According to transition-state theory on rev-vdW-DF2 with r2SCAN+rVV10's prefactor, a single Cr adatom on monolayer 1T-SnS2 (remark: the same calculation in r2SCAN+rVV10 missed its lab check on barriers; a closer site of lower spin may have been missed; the program warned about an electronic state) has a rate per path of hopping in the easiest direction (25 °C) of 2.2e-09 s⁻¹, a rate per path of hopping in the easiest direction (100 °C) of 5.1e-05 s⁻¹, a rate per path of hopping in the easiest direction (250 °C) of 5.0 s⁻¹ and a rate per path of hopping in the easiest direction (400 °C) of 2900 s⁻¹.

According to transition-state theory on r2SCAN+rVV10 with PBEsol's prefactor, a palladium adatom on rhodium (111) (remark: this method missed its lab check on barriers; the slab's magnetism may be an artefact; only a scale, as the barrier is under 3 kT) has a rate per path of hopping in the easiest direction (250 °C) of 8.8e+10 s⁻¹ and a rate per path of hopping in the easiest direction (400 °C) of 1.7e+11 s⁻¹.

At the transition-state theory on r2SCAN+rVV10 level, a single Ir adatom on Ag(100) (remark: this method missed its lab check on barriers; functionals disagree on its spin) shows a rate per path of hopping in the easiest direction (25 °C) of 2.1e-06 s⁻¹, a rate per path of hopping in the easiest direction (100 °C) of 0.0097 s⁻¹, a rate per path of hopping in the easiest direction (250 °C) of 140 s⁻¹ and a rate per path of hopping in the easiest direction (400 °C) of 29000 s⁻¹.

According to transition-state theory on r2SCAN+rVV10, a lone Pt adatom on Pt(111) precovered with 0.25 ML of S (remark: not checked against measurements; the program warned about an electronic state; the added element's arrangement is assumed) has a rate per path of hopping in the easiest direction (25 °C) of 30000 s⁻¹, a rate per path of hopping in the easiest direction (100 °C) of 1.1e+06 s⁻¹, a rate per path of hopping in the easiest direction (250 °C) of 6.8e+07 s⁻¹ and a rate per path of hopping in the easiest direction (400 °C) of 6.7e+08 s⁻¹.

According to transition-state theory on RPBE with r2SCAN+rVV10's prefactor, isolated Ag_ad on Au(111) (biaxial tension, ε = 1.5%) (remark: not checked against measurements) has a rate per path of hopping in the easiest direction (25 °C) of 7.9e+10 s⁻¹.

At the transition-state theory on r2SCAN+rVV10 level, a single Al atom adsorbed on monolayer WS2 (remark: this method missed its lab check on barriers; only a scale, as the barrier is under 3 kT) shows a rate per path of hopping in the easiest direction (400 °C) of 2.2e+11 s⁻¹.

At the transition-state theory on PBEsol with r2SCAN+rVV10's prefactor level, a single In atom adsorbed on monolayer MoTe2 (remark: the same calculation in r2SCAN+rVV10 missed its lab check on barriers; the program warned about an electronic state; only a scale, as the barrier is under 3 kT) shows a rate per path of hopping in the easiest direction (250 °C) of 1.1e+11 s⁻¹ and a rate per path of hopping in the easiest direction (400 °C) of 2e+11 s⁻¹.

At the transition-state theory on PBEsol level, a single H adatom on monolayer h-BN (remark: the same calculation in r2SCAN+rVV10 missed its lab check on barriers; the prefactor is assumed, and may be tenfold off) shows a rate per path of hopping in the easiest direction (25 °C) of 3.5e+10 s⁻¹ and a rate per path of hopping in the easiest direction (100 °C) of 1.2e+11 s⁻¹.

According to transition-state theory on r2SCAN+rVV10 with PBEsol's prefactor, a single Al adatom on Zr(0001) (remark: this method missed its lab check on barriers; the slab's magnetism may be an artefact) has a rate per path of hopping in the easiest direction (25 °C) of 8.9e+09 s⁻¹, a rate per path of hopping in the easiest direction (100 °C) of 3e+10 s⁻¹ and a rate per path of hopping in the easiest direction (250 °C) of 1.2e+11 s⁻¹.

According to transition-state theory on PBEsol with r2SCAN+rVV10's prefactor, a fluorine adatom on iridium (100) (remark: the same calculation in r2SCAN+rVV10 missed its lab check on barriers) has a rate per path of hopping in the easiest direction (25 °C) of 1.5e+09 s⁻¹, a rate per path of hopping in the easiest direction (100 °C) of 8.8e+09 s⁻¹, a rate per path of hopping in the easiest direction (250 °C) of 6.4e+10 s⁻¹ and a rate per path of hopping in the easiest direction (400 °C) of 1.9e+11 s⁻¹.

At the transition-state theory on RPBE with PBEsol's prefactor level, a silver adatom on vanadium (110) (remark: the same calculation in r2SCAN+rVV10 missed its lab check on barriers; the slab's magnetism may be an artefact) shows a rate per path of hopping in the easiest direction (25 °C) of 2.4e+09 s⁻¹, a rate per path of hopping in the easiest direction (100 °C) of 8.3e+09 s⁻¹ and a rate per path of hopping in the easiest direction (250 °C) of 3.5e+10 s⁻¹.

According to transition-state theory on RPBE with PBEsol's prefactor, a single Co adatom on Cr-substituted Cu(100) (Cr in 1/4 of the top layer) (remark: not checked against measurements; the search for paths was incomplete; the added element's arrangement is assumed) has a rate per path of hopping in the easiest direction (25 °C) of 310 s⁻¹, a rate per path of hopping in the easiest direction (100 °C) of 33000 s⁻¹, a rate per path of hopping in the easiest direction (250 °C) of 6.7e+06 s⁻¹ and a rate per path of hopping in the easiest direction (400 °C) of 1.3e+08 s⁻¹.

At the transition-state theory on r2SCAN+rVV10 with RPBE's prefactor level, a sodium adatom on nickel (100) (remark: this method missed its lab check on barriers; only a scale, as the barrier is under 3 kT) shows a rate per path of hopping in the easiest direction (25 °C) of 1.3e+11 s⁻¹, a rate per path of hopping in the easiest direction (100 °C) of 2.1e+11 s⁻¹, a rate per path of hopping in the easiest direction (250 °C) of 3.9e+11 s⁻¹ and a rate per path of hopping in the easiest direction (400 °C) of 5.5e+11 s⁻¹.

At the transition-state theory on RPBE with PBEsol's prefactor level, isolated Au_ad on Ti(0001) (biaxial tension, ε = 3%) (remark: not checked against measurements) shows a rate per path of hopping in the easiest direction (25 °C) of 2.1e+10 s⁻¹ and a rate per path of hopping in the easiest direction (100 °C) of 5e+10 s⁻¹.

According to transition-state theory on rev-vdW-DF2 with r2SCAN+rVV10's prefactor, a single Ni adatom on bare W-terminated WC(0001) (remark: the same calculation in r2SCAN+rVV10 missed its lab check on barriers) has a rate per path of hopping in the easiest direction (25 °C) of 94000 s⁻¹, a rate per path of hopping in the easiest direction (100 °C) of 3.1e+06 s⁻¹, a rate per path of hopping in the easiest direction (250 °C) of 1.7e+08 s⁻¹ and a rate per path of hopping in the easiest direction (400 °C) of 1.6e+09 s⁻¹.

At the transition-state theory on PBEsol with r2SCAN+rVV10's prefactor level, a single Ga adatom on monolayer MoS2 (remark: the same calculation in r2SCAN+rVV10 missed its lab check on barriers; only a scale, as the barrier is under 3 kT) shows a rate per path of hopping in the easiest direction (400 °C) of 3.7e+11 s⁻¹.

At the transition-state theory on PBEsol with r2SCAN+rVV10's prefactor level, a single V atom adsorbed on monolayer MoSe2 (remark: the same calculation in r2SCAN+rVV10 missed its lab check on barriers; a closer site of lower spin may have been missed) shows a rate per path of hopping in the easiest direction (25 °C) of 6.7 s⁻¹, a rate per path of hopping in the easiest direction (100 °C) of 1800 s⁻¹, a rate per path of hopping in the easiest direction (250 °C) of 1.1e+06 s⁻¹ and a rate per path of hopping in the easiest direction (400 °C) of 3.8e+07 s⁻¹.

According to transition-state theory on RPBE, a tantalum adatom on palladium (111) (remark: the same calculation in r2SCAN+rVV10 missed its lab check on barriers; the program warned about an electronic state; the slab's magnetism may be an artefact; the prefactor is assumed, and may be tenfold off) has a rate per path of hopping in the easiest direction (25 °C) of 1.5e+11 s⁻¹.

At the transition-state theory on PBEsol with r2SCAN+rVV10's prefactor level, a single Au adatom on Os(0001) (remark: the same calculation in r2SCAN+rVV10 missed its lab check on barriers) shows a rate per path of hopping in the easiest direction (25 °C) of 5.1e+09 s⁻¹, a rate per path of hopping in the easiest direction (100 °C) of 1.5e+10 s⁻¹ and a rate per path of hopping in the easiest direction (250 °C) of 5.2e+10 s⁻¹.

At the transition-state theory on RPBE with r2SCAN+rVV10's prefactor level, a silver adatom on aluminum (100) (remark: the same calculation in r2SCAN+rVV10 missed its lab check on barriers) shows a rate per path of hopping in the easiest direction (25 °C) of 16000 s⁻¹, a rate per path of hopping in the easiest direction (100 °C) of 730000 s⁻¹, a rate per path of hopping in the easiest direction (250 °C) of 5.7e+07 s⁻¹ and a rate per path of hopping in the easiest direction (400 °C) of 6.4e+08 s⁻¹.

According to transition-state theory on PBEsol, a zinc adatom on ruthenium (10-10) (remark: the same calculation in r2SCAN+rVV10 missed its lab check on barriers; the search for paths was incomplete) has a rate per path of hopping in the easiest direction (25 °C) of 6e+07 s⁻¹, a rate per path of hopping in the easiest direction (100 °C) of 5.7e+08 s⁻¹, a rate per path of hopping in the easiest direction (250 °C) of 7.3e+09 s⁻¹ and a rate per path of hopping in the easiest direction (400 °C) of 3e+10 s⁻¹.

At the transition-state theory on PBEsol with r2SCAN+rVV10's prefactor level, a zirconium adatom on magnesium (0001) (remark: the same calculation in r2SCAN+rVV10 missed its lab check on barriers) shows a rate per path of hopping in the easiest direction (25 °C) of 5e+09 s⁻¹, a rate per path of hopping in the easiest direction (100 °C) of 1.5e+10 s⁻¹ and a rate per path of hopping in the easiest direction (250 °C) of 5.4e+10 s⁻¹.

According to transition-state theory on HSE06//r2SCAN+rVV10 with r2SCAN+rVV10's prefactor, one Pd adatom on Si(111):F (one F on each surface Si) (remark: the same calculation in r2SCAN+rVV10 missed its lab check on barriers; the adatom is metastable, as it's lower once it enters or rearranges the surface; it lies within the top layers, so is no ordinary adatom; the saddle lies beneath the surface; an idealized termination) has a rate per path of hopping in the easiest direction (25 °C) of 3.9e+07 s⁻¹, a rate per path of hopping in the easiest direction (100 °C) of 3.7e+08 s⁻¹, a rate per path of hopping in the easiest direction (250 °C) of 4.8e+09 s⁻¹ and a rate per path of hopping in the easiest direction (400 °C) of 2e+10 s⁻¹.

According to transition-state theory on PBEsol with r2SCAN+rVV10's prefactor, a lone phosphorus adatom on the bare (-111) facet of monoclinic-phase HfO2 (remark: the same calculation in r2SCAN+rVV10 missed its lab check on barriers) has a rate per path of hopping in the easiest direction (25 °C) of 1.3e-07 s⁻¹, a rate per path of hopping in the easiest direction (100 °C) of 0.0011 s⁻¹, a rate per path of hopping in the easiest direction (250 °C) of 32 s⁻¹ and a rate per path of hopping in the easiest direction (400 °C) of 10000 s⁻¹.